DFT results

Crystal; Theory; Remark; ΔH_298K of dissociation [kJ mol⁻¹]; Molar reaction entropy Δ_rS_m at 298 K and 1 bar [J/(mol K)]
gas-phase reaction [Y(iPr)3]2 → 2 Y(iPr)3; PBE0-D3(BJ); not checked against measurements; 198.6; 227
gas-phase reaction [Y(nPr)3]2 → 2 Y(nPr)3; PBE0-D3(BJ); not checked against measurements; 197.9; 172